With r2SCAN, we obtain for ordered Ba₀.₂₅Sr₀.₇₅ClI (I4mm) (fixed BaSr₃Cl₄Br₄ cell) an ε_s of 6.9.